Simulation summary

[r2SCAN-D4//ωB97X-D3(BJ)] electron-impact ion-pair formation from gas-phase HfCl3(NC4H8) yielding HfCl3⁻ and rearranged NC4H8⁺, ligand: pyrrolidino (remark: not checked against measurements): 0 K thermochemical threshold energy = 8.28 eV
[RPBE//r2SCAN+rVV10] (0001)-oriented GaN with OH (θ = 0.75) and H2O (θ = 0.25) on separate top Ga atoms, after F-for-OH substitution at an areal density of 5.7 × 10¹⁴ cm⁻², reaction OH(surface) + HF(g) → F(surface) + H2O(g), cell area 1.05 nm² (remark: not checked against measurements; the polar slab has an unscreened field; the starting surface has a lower form): mean reaction energy between zero coverage and this coverage = -0.37 eV, mean ΔE_rxn from 2.9 nm⁻² up to this coverage = -0.31 eV
[RPBE on r2SCAN+rVV10 geometries] single Cr atom on a suspended 1T-PtSe2 monolayer containing a single Pt vacancy (remark: the same calculation in r2SCAN+rVV10 missed its lab check; may not be converged; the atom pulls one of the sheet's from its place; a much deeper state that heals the lattice may be missing): Eb at the lowest-energy site, relative to the free atom (positive = bound) = 6.31 eV, energy at the most stable site relative to an adatom on the pristine sheet = -5.19 eV
[ωB97M-V without VV10//ωB97X-D3(BJ)] gaseous [NbCl5]2, name: niobium pentachloride dimer (remark: not checked against measurements): α_iso (static, electronic) = 35.2 Å^3
[scalar-relativistic r2SCAN] two-atom system of uncharged Rb and Os in free space, for the lowest-energy unrestricted determinant found: number of spin-up minus spin-down electrons with the atoms 2.4 Å apart = 3, number of spin-up minus spin-down electrons with the atoms 2.6 Å apart = 3
[HSE06 on r2SCAN+rVV10 geometries] free-standing (001)-oriented anatase TiO2 film (I41/amd, 5 cation layers thick), bare surfaces (remark: this method missed its lab check; the k-mesh can miss a band edge): ionization energy (IE) from the bulk VBM to the mean vacuum level of the two faces = 7.93 eV
[r2SCAN+rVV10] (2×2)-O_hcp/Ru(0001) at θ_O = 0.25, C atom (in C2H5; bonded to 2 H and C, and to 2 Ru of the surface) of reacted RuCpEt(CO)2 (split into C7H5O2Ru (on Ru) and C2H5 (on Ru)), surface concentration Γ = 0.99 nm⁻² (remark: other products may be lower): length of the C–H bond = 1.11 Å, d(C–C) = 1.52 Å, shortest C–Ru_surf bond distance = 2.16 Å, longest C–Ru(surf) bond length = 2.50 Å, z coordinate relative to the highest non-hydrogen atom of the slab without adsorbate = 0.8 Å
[DFT (PBEsol)] AuAl2 (purple gold) (Fm-3m, #225), C substituting for Au (remark: not checked against measurements): formation energy relative to the most stable C site in the extreme Au-rich limit, where a native defect has zero formation energy = 0.49 eV, formation energy relative to the most stable C site in the extreme Al-rich limit, where a native defect has zero formation energy = 0.00 eV, formation energy above that of the most favorable C site, for chemical potentials at the middle of their allowed range = 0.00 eV